Calculated properties

When Bi<sub>2</sub>Sb<sub>2</sub>Se<sub>5</sub>Te (P2<sub>1</sub>/m) is calculated with r2SCAN+rVV10, the crystallographic density D<sub>x</sub> is 6.75 g/cc, the ΔE vs. competing phases is 21 meV per atom and the cohesive energy per atom is 2.99 eV/atom.
When the (10-10) surface of Ti3SiC2 (P63/mmc) is calculated with DFT-r2SCAN, the electron work function is 4.01 eV. In experiments on Ti3SiC2 (P63/mmc), the work function is 5.07 eV.
We ran r2SCAN+U with independent particles and HSE06's gap, where absorption reaches 1 per μm on FeO (Immm) (gap: HSE06, wavelength: 589, thickness: 500) (remark: by direct transitions alone, 1.19 eV above the indirect gap) and found that its photon energy at α = 1 × 10⁴ cm⁻¹ is 3.26 eV.
When AlBe<sub>2</sub>MnNb<sub>2</sub> (Cmcm) is calculated with DFT-PBEsol, the magnetization M is 0.00 μ_B/atom.
We ran DFT-r2SCAN on AsGe<sub>14</sub>In(111) (F-43m) and found that its surface formation energy is 0.94 J/m2.
When Li<sub>11</sub>P<sub>5</sub>Ti (Cm) is calculated with DD-RSH-CAM, the calculated E<sub>g</sub> is 1.55 eV.
When BC<sub>7</sub>Rb(100) (Ama2) is calculated with r2SCAN+rVV10, the surface formation energy is 0.46 J/m2.
We ran DFT-r2SCAN on N<sub>3</sub>SiTa (C2/c) and found that its crystallographic density D<sub>x</sub> is 7.76 g/cc, its ΔE vs. competing phases is 136 meV per atom and its cohesive energy per atom is 6.54 eV/atom.
We ran r2SCAN+rVV10 on Se<sub>4</sub>WZr (P312) and found that its volume is 23.5 A^3/atom.
When AlLaSr (I4/mmm) is calculated with DFT-r2SCAN, the volume is 36.2 A^3/atom.
We ran r2SCAN+rVV10 on Al2GeSiTe6 (R3) and found that its volume is 29.2 A^3/atom.
We ran DFT-r2SCAN on Ba2Mn3CuGe4 (P4/nmm) and found that its shear modulus G is 43 GPa and its Young's modulus E is 104 GPa.
When magnesium metavanadate (C2/m) is calculated with r2SCAN+rVV10, the bulk elastic modulus is 97 GPa.
We ran DFT-r2SCAN on BaIn<sub>2</sub>Pt<sub>5</sub> (Pnma) and found that its crystallographic density D<sub>x</sub> is 13.53 g/cc, its ΔE vs. competing phases is 60 meV per atom, its cohesive energy per atom is 5.03 eV/atom and its total density of states (TDOS) at E<sub>F</sub> is 0.36 per eV per atom.
When S<sub>4</sub>Sc<sub>2</sub>Sn (P2/m) is calculated with r2SCAN+rVV10, the crystallographic density D<sub>x</sub> is 3.51 g/cc and the cohesive energy per atom is 5.13 eV/atom.
When the (112) surface of Na2MgIn7 (P-4m2) is calculated with DFT-r2SCAN, the electron work function is 3.82 eV.
We ran r2SCAN+U+rVV10 on O<sub>5</sub>Sn<sub>3</sub>V (P2<sub>1</sub>/c) and found that its volume is 16.1 A^3/atom.
When Sn2P2S6 (Pc) is calculated with G0W0 with the Bethe-Salpeter equation (from r2SCAN) (remark: estimated for the indirect exciton, with the direct one at 3.11 eV), the calculated G0W0+BSE optical gap is 3.02 eV.
When Fe<sub>2</sub>O<sub>3</sub>SeSi (Pbam) is calculated with r2SCAN+rVV10, the volume is 15.8 A^3/atom.
When InO<sub>3</sub>W (I4mm) is calculated with DFT-r2SCAN, the volume is 20.5 A^3/atom.
We ran DFT-r2SCAN on LiScCr2Si2 (P4mm) and found that its formation enthalpy is -0.29 eV/atom.
We ran r2SCAN+rVV10 on As<sub>3</sub>CrFe<sub>3</sub> (C2/m) and found that its formation enthalpy is -0.09 eV/atom.
When NiO<sub>3</sub>Sc (Cmcm) is calculated with r2SCAN+U, the shear modulus G is 77 GPa and the Young's modulus E is 204 GPa.
We ran DFT-r2SCAN on ZrTcZn4 (F-43m) and found that its bulk elastic modulus is 154 GPa.